{"formula": "Ti2SiGe", "sg": "P-6m2, #187", "case": "-0.8% equibiaxial strain in (0001)", "xc": "GGA-PBEsol", "lowest optical phonon at the zone centre (negative if imaginary) [cm⁻¹]": 177.2}
{"formula": "HfZrN2", "sg": "P4/mmm, #123", "xc": "GGA-PBEsol", "bulk modulus [GPa]": 278}
{"formula": "Zn3HgS3Se", "sg": "P3m1, #156", "xc": "PET-OMat-S (machine-learned potential)", "shear modulus (Hill average) [GPa]": 24.61, "Young's modulus (Hill average) [GPa]": 64.73, "elastic constant C11 [GPa]": 87.62, "elastic constant C12 [GPa]": 41.15, "elastic constant C13 [GPa]": 38.30, "elastic constant C33 [GPa]": 118.2}
{"formula": "Mo5ZrN6", "sg": "C2/m, #12", "case": "+1.6% equibiaxial strain in (001)", "xc": "GGA-PBEsol", "density of states within about 0.4 eV of the Fermi level [states/eV per atom]": 0.405, "energy relative to the unstrained cell [meV/atom]": 9.946, "mean in-plane stress, positive in tension [GPa]": 9.808}